DFT results

## atomic fluorine adsorbate on unpassivated TiN(100), coverage 0.86 per nm²
r2SCAN+rVV10 results
shortest F_ads–Ti_surf bond distance: 1.82 Å